Computed values

When the (112) facet of HfCoSi in No. 62 is calculated with r²SCAN, the surface energy γ is 2.33 J m⁻². When Ir2InB in No. 189 is calculated with r²SCAN, the net magnetic moment μ is 0.00 Bohr magnetons per atom. When Rh2SbTe3 in No. 7 is calculated with r²SCAN, the volume is 22.6 Å3/atom. We ran RPBE on the (112) facet of ordered LaGe0.5Si1.5 in No. 44 (remark: on the Si side of (112), next to La and Si, at a higher saddle than the lowest, with the bond at 1.34 Å) and found that its RPBE energy of the N2 dissociation transition state relative to the gas-phase molecule and clean surface is 1.48 eV. We ran HSE06 on MoHg7As7P6 in No. 146 and found that its theoretical E_gap is 0.39 eV. We ran r²SCAN on Ni2O in No. 224 and found that its volume is 11.3 Å3/atom. When BaLa4Cu4Au in No. 63 is calculated with PBEsol, the bulk modulus is 48 GPa. We ran r²SCAN on the (01-11) facet of tungsten triboride in No. 164 and found that its surface energy γ is 3.34 J m⁻². We ran r2SCAN+rVV10 on Li3BiMg2O6 in No. 12 and found that its rigidity modulus is 67 GPa and its Young's modulus E is 167 GPa. We ran HSE06 on Sc2Th2O7 in No. 227 and found that its theoretical E_gap is 4.79 eV. We ran r²SCAN on Nd2CdTe4 in Fd-3m and found that its formation energy is -1.35 eV/atom. When Li2Zn6Al15TaO32 in No. 166 is calculated with r²SCAN, the bulk modulus is 185 GPa.